When LiCo3Ga4 (Pmmm) is calculated with DFT-r2SCAN, the formation energy per atom is -0.18 eV atom⁻¹.